First-principles data

Task: estimate the PET-OMat-S (machine-learned potential) result for TaAlCu4 [F-43m].
Answer: ΔHf 0.05 eV atom⁻¹

Task: estimate the BEEF-vdW result for Cd2Zn3S2Se3 [Imm2, #44] (remark: doubtful: it includes the strain energy of another functional's geometry).
Answer: ΔHf -0.70 eV atom⁻¹

Q: What does PET-MAD-S 1.6 (machine-learned potential) give for SrMg2PtGe [I4mm, #107]?
A: The ΔHf is -0.71 eV atom⁻¹.

Task: estimate the r2SCAN+SOC result for VIr3 [Pm-3m, #221] (remark: doubtful: it includes the strain energy of another functional's geometry).
Answer: ΔHf -0.53 eV atom⁻¹

Task: estimate the HSE06 result for Be4Sn4P4Bi3Sb [P1, #1].
Answer: ΔHf -0.06 eV atom⁻¹

Task: estimate the PET-OMAD-S (machine-learned potential) result for CaY2InN [P4/mmm, #123].
Answer: ΔHf -1.04 eV atom⁻¹

Task: estimate the r2SCAN+SOC result for BaMg2Ag4Zn [R-3m, #166] (remark: doubtful: it includes the strain energy of another functional's geometry).
Answer: ΔHf -0.13 eV atom⁻¹

Q: What does vdW-DF give for CoCu7Al2 [Pm, #6] (remark: doubtful: it includes the strain energy of another functional's geometry)?
A: The ΔHf is 0.04 eV atom⁻¹.

Task: estimate the LDA result for CdBiO3 [R3].
Answer: ΔHf -1.09 eV atom⁻¹

Task: estimate the GGA-PBEsol result for Ti2VO4 [Fdd2].
Answer: ΔHf -2.66 eV atom⁻¹

Task: estimate the PET-OMAD-S (machine-learned potential) result for Ga2Al2S2Te3Se [P1, #1].
Answer: ΔHf -0.54 eV atom⁻¹

Task: estimate the rev-vdW-DF2 result for HfTa2Te6 [C2/m].
Answer: ΔHf -0.47 eV atom⁻¹